HSE06-D3(BJ)//r2SCAN+rVV10 with a CCSD(T) cluster correction predicts that the etch step (*Si)2(*SiCl)Si• + SF4(g) → (*Si)2(*SiCl)SiF + SF3(g) (the dangling bond taking F from SF4) on (2×1)-reconstructed Si(100) carrying one Cl on every dimer atom (1.18 nm² cell) (remark: not checked against measurements) has an adsorption energy of the reactant in the initial state, negative when bound of 0.00 eV, an overall reaction energy, separated reactants to separated products of -1.62 eV, a reaction energy before product desorption, relative to the separated reactants of -1.84 eV and an E_des(product) of 0.22 eV.

r²SCAN predicts that vanadium substituting for hafnium in monoclinic HfO2 in P2_1/c, monoclinic (net spin 1 μB at charge 0 and 2 μB at charge -1) (remark: such values missed their lab check) has a Franck–Condon shift dFC in charge state 0, from the geometry of charge state -1 of 0.94 eV, a Huang–Rhys factor in charge state 0, starting from the geometry of charge state -1 of 19, an energy of the effective phonon mode at charge 0, 1D configuration coordinate for the 0/-1 transition of 41 meV, a Franck–Condon shift dFC in charge state -1, from the geometry of charge state 0 of 1.05 eV, a Huang–Rhys factor in charge state -1, starting from the geometry of charge state 0 of 22 and an energy of the effective phonon mode at charge -1, 1D configuration coordinate for the 0/-1 transition of 41 meV.